formula  space group  system  method  remark  result
Na<sub>2</sub>CdSTe  #156  -  SOGGA  -  lowest optical phonon at the zone centre (negative if imaginary) 80.72 cm⁻¹; mean electronic relative permittivity 6.276; long-wavelength refractive index (mean over directions) 2.505
Ag<sub>3</sub>AsS<sub>2</sub>Te<sub>2</sub>  #5  -  r2SCAN  -  density 5.793 g/cm³; mean distance to the nearest neighbour 2.470 Å; lattice constant a 12.67 Å; lattice constant b 5.874 Å; lattice constant c 6.260 Å; β of the conventional cell 117.9 °
HfIr<sub>2</sub>Ga intermetallic  #139  -  PBEsol  -  calculated band gap 0.00 eV
yttrium oxyiodide  #166  -  MACE-MPA-0+D3(BJ) (machine-learned potential)  -  volume 23.7 Å³/atom
HfAg intermetallic  #129  -  PBEsol  -  elastic Debye temperature 269.6 K
Li<sub>3</sub>LaBi<sub>2</sub> intermetallic  #164  -  r2SCAN  without LO-TO splitting  highest zone-center phonon frequency 348 cm-1
CuYGeS<sub>4</sub>  #82  -  r2SCAN  doubtful: it relaxed to a cell whose proportions differ from the given one's by over 8%; without LO-TO splitting  highest zone-center phonon frequency 401 cm-1
SrAuBi  I41md  -  HISS  -  calculated band gap 0.00 eV
Sc2ZrIn  P4/mmm  +2% biaxial strain in the (001) plane  HSE06  -  density of states within about 0.2 eV of the Fermi level 0.738 states/eV per atom; mean Fermi velocity 3.923 10⁵ m/s; energy relative to the unstrained cell 4.161 meV/atom; mean in-plane stress, positive in tension 1.473 GPa
titanium ruthenium telluride TiRuTe  #216  at the lattice parameters of TiFeTe  HSE06  -  calculated smallest direct gap 2.518 eV
K3RbS2  P-4m2  at 0.5 GPa  r2SCAN  -  volume 34.4 Å³/atom
La<sub>2</sub>AuCu intermetallic  #225  -  r2SCAN+SOC  -  volume 25.6 Å³/atom